r2SCAN predicts that La4RhPtAu2 (P2/m) has an ε″ (interband, 3 eV) of 9.6 and an ε″ (interband, 5 eV) of 6.9. r2SCAN gives DyPtSi (Pnma) an ε″ (interband, 0.5 eV) of 39, an ε″ (interband, 0.75 eV) of 25, an ε″ (interband, 1 eV) of 18, an ε″ (interband, 1.25 eV) of 17, an ε″ (interband, 1.5 eV) of 20 and an ε″ (interband, 2 eV) of 14. r2SCAN predicts that Ti6FeCo (I4/mmm) has an ε″ (interband, 3 eV) of 19 and an ε″ (interband, 5 eV) of 7.4. r2SCAN predicts that Ta5AuS (F-43m) has an ε″ (interband, 3 eV) of 18 and an ε″ (interband, 5 eV) of 14. r2SCAN gives Nb2Ni3Si (P6_3/mmc) an ε″ (interband, 0.5 eV) of 66, an ε″ (interband, 0.75 eV) of 46, an ε″ (interband, 1 eV) of 52, an ε″ (interband, 1.25 eV) of 45, an ε″ (interband, 1.5 eV) of 38 and an ε″ (interband, 2 eV) of 26. r2SCAN gives ordered SnAs0.75P0.25 (P4/mmm) an ε″ (interband, 3 eV) of 16 and an ε″ (interband, 5 eV) of 2.4. r2SCAN predicts that MgAu2Zn (P63/mmc) has an ε″ (interband, 0.5 eV) of 85, an ε″ (interband, 0.75 eV) of 45, an ε″ (interband, 1 eV) of 21, an ε″ (interband, 1.25 eV) of 16, an ε″ (interband, 1.5 eV) of 12 and an ε″ (interband, 2 eV) of 5.5. r2SCAN gives Sr2Cu3ZnAs4 (P-4m2) an ε″ (interband, 3 eV) of 15 and an ε″ (interband, 5 eV) of 8.7.